Computed values

Task: estimate the rev-vdW-DF2 result for an ordered monolayer of the aminosilane C15H36N2Si (O-H* + R-SiMe2(NMe2) → O-SiMe2R* + HNMe2, R = 11-aminoundecyl) on hydroxylated α-Al₂O₃(0001) (15.3 bridging OH/nm²) (2.04 molecules per nm², 2 per cell).
Answer: N_gauche in the tails 0 per cell, average number of bonds formed with the substrate 1 per molecule and average length of the bonds between the molecule's silicon and surface oxygen 1.67 Å

Q: What does r²SCAN give for a Ga atom (bonded to 4 O; to 5 O without the defect; 2.19 Å from the defect) at an O vacancy (charge +2; the missing O was bonded to 3 Ga; nearest metals Ga at 2.0 Å, Ga at 2.2 Å, Ga at 2.3 Å, Ga at 3.2 Å and In at 3.5 Å) in amorphous indium-gallium oxide (1:1 In:Ga) (remark: such values missed their lab check; a learned potential made the glass)?
A: The C_Q(⁷¹Ga) is 12.7 MHz and the asymmetry ηQ of the quadrupole coupling tensor is 0.69.

Task: estimate the rev-vdW-DF2 result for an ordered monolayer of the thiol C8H18S (R-SH → RS* + ½ H2, R = octyl) on unfunctionalized ZrN(100) (3.82 molecules per nm², 2 per cell) (remark: this kind of calculation missed its lab check; such tilts were far too large).
Answer: mean θ_tilt (tail axis to surface normal) 49.5 deg

Q: What does r²SCAN+rVV10 give for the band of the scissor of NH2 bonded to Hf and Si (3 modes per cell) at the reacting site after the step N-HfCl3* + N2H4 → N-HfCl2(NHNH2)* + HCl (earlier: HfCl4 binds at N-H and loses Cl as HCl) on β-Si₃N₄(0001) with NH₂ and NH coverages of 6.0 and 6.0 nm⁻² (1.5 nm² cell) (remark: such values missed their lab check in r2SCAN+rVV10; the product may have lower forms)?
A: The harmonic wavenumber of the lowest mode in the band is 1558 1/cm and the ν̃_harm of the band's highest-wavenumber component is 1566 1/cm.